{"compound": "Al2AsP", "space_group": "P-4m2, no. 115", "system": "superlattice period 1 + 1", "method": "DFT (PBE)", "volume [Å³ per atom]": 22}
{"compound": "AlGaN6Sc4", "space_group": "Pmmm, no. 47", "system": "superlattice period 1 + 1", "method": "DFT (PBE)", "volume [Å³ per atom]": 11}
{"compound": "FLaTe", "space_group": "P6_3mc, no. 186", "method": "DFT (PBEsol)", "volume [Å³ per atom]": 27}
{"compound": "B2CoFe", "space_group": "Pbcm, no. 57", "system": "superlattice period 2 + 2", "method": "DFT (PBE)", "remark": "not the ground state", "volume [Å³ per atom]": 8}
{"compound": "CPb2Si", "space_group": "R3m, no. 160", "method": "PET-MAD-S 1.6 (machine-learned potential)", "volume [Å³ per atom]": 24}
{"compound": "HfMoN4Zr2", "space_group": "Cm, no. 8", "method": "DFT (PBEsol)", "volume [Å³ per atom]": 11}
{"compound": "Mg4S2SeTe", "space_group": "Pm, no. 6", "method": "DFT (PBE)", "volume [Å³ per atom]": 26}
{"compound": "AuLiMg2", "space_group": "Fm-3m, no. 225", "system": "superlattice period 1 + 1", "method": "MS2", "volume [Å³ per atom]": 17}